First-principles data

With r²SCAN+rVV10, we obtain for Tl3Tm2ScTe6 [C2/m] a first-neighbor distance r(Sc–Te) of 2.96 Å, a first-neighbor distance r(Tm–Te) of 3.03 Å and a first-neighbor distance r(Tl–Te) of 3.41 Å. With r2SCAN, we obtain for orthorhombic Ta$_{2}$Rh$_{3}$Pt$_{3}$ intermetallic [#47] an average partial charge on tantalum by Bader partitioning of 1.73 e, an average partial charge on rhodium by Bader partitioning of -0.39 e and an average partial charge on platinum by Bader partitioning of -0.76 e.